{"compound": "gas-phase reaction e + GeOBr2 → GeOBr⁺ + Br + 2e with rearrangement of the fragment ion", "method": "PBE0-D3(BJ)//ωB97X-D3(BJ)", "remark": "not checked against measurements", "thermochemical threshold energy at 0 K [eV]": 11.66}
{"compound": "capture of a free electron by vapor-phase IrCl(OH) with dissociation to IrCl⁻ + OH", "method": "PBE0-D3(BJ)//ωB97X-D3(BJ)", "remark": "not checked against measurements; a ground state's spin is unsure", "thermochemical threshold energy at 0 K [eV]": 1.96}